Q: What does DFT-r2SCAN give for the Σ51 (117)[1-10] symmetric tilt grain boundary in fcc Al?
A: The minimum Al–Al separation is 2.68 Å.